ferroelectric Pca2_1 Hf₀.₅Zr₀.₅O₂(001) film sandwiched between Ti-terminated TiN(111) electrodes under short-circuit conditions, 8 cation planes thick, ordered alloy, rock-salt TiN strained to fit the film, abrupt single-domain model, polarization counted from cubic fluorite, with 1/6 O added for each outermost cation at its top interface / LDA on r2SCAN+rVV10 geometries (remark: not checked against measurements) / up-polarity energy with respect to down polarity: 0.04 J m-2